Calculated properties

Compound & Space group & System & Theory & Remark & Result & observed \\
\hline
RbAu (rubidium auride) & #63 & - & optB86b-vdW & - & density 6.69 g/cm³; energy above competing phases -4 meV/atom & RbAu (CsCl type, Pm-3m): density = 6.78 g/cm³ \\
K2CaAu3As3 & P63/mmc & - & r²SCAN & the magnetic order is undecided & largest atomic moment 0.13 μB; magnetisation 0.02 T; size of the spin polarisation at Fermi level 35 % & - \\
As6S5 & P1 & - & HSE & - & calculated least direct gap 2.32 eV & - \\
Pd5AlBi2 & #139 & - & a learned potential, on a structure that the potential relaxed and DFT didn't & - & volume by a learned potential, on a structure that it relaxed and DFT didn't 18.99 Å³ per atom; formation energy by a learned potential, on a structure that it relaxed and DFT didn't -0.435 eV per atom; energy above rivals by a learned potential, on a structure that it relaxed and DFT didn't 79 meV per atom & - \\
In2GeI8 & #12 & - & HSE & - & calculated least direct gap 2.52 eV & - \\
NdYB2N4 & C2 & - & r²SCAN & - & bulk modulus 162 GPa & - \\
Li3SbS4 (lithium thioantimonate) & #121 & - & r²SCAN+rVV10 & - & formation energy -1.0 eV per atom & - \\
chalcopyrite Ga2AsP & I-42d & - & r²SCAN & - & formation energy -0.5 eV per atom & - \\
Na2ScRhSi4O12 & P2/c & - & r²SCAN & - & net magnetic moment 0.0 μB per atom & - \\
AcO(NO3) & #190 & (10-12) facet & HSE06, as a correction to r²SCAN & - & electron affinity by HSE06 3.34 eV & - \\
LiAgZn4Al2O8 & #7 & - & derived from HSE06, and from the study of doping limits (r²SCAN, against HSE06's band edges) & - & span between the two doping limits 0.58 eV & - \\
Ni7Ga16CrS32 & #12 & - & HSE & - & calculated band gap 0.8 eV & - \\
K3AgHgSb2 & #7 & - & r²SCAN & - & density 4.01 g/cm³; energy above competing phases 52 meV/atom; cohesive energy 2.01 eV/atom & - \\
K3SrY2Sc6Ni6Bi7Se3 & R3m & - & r²SCAN+rVV10 & - & density 6.15 g/cm³; cohesive energy 4.33 eV/atom; states at Fermi level 0.146 per eV per atom & - \\
K2ZrGe2O7 & C2/c & - & r²SCAN+rVV10 & - & formation energy -2.5 eV per atom & - \\
Hf3W3N(111) surface & #227 & - & r²SCAN & - & surface energy 2.4 J/m² & - \\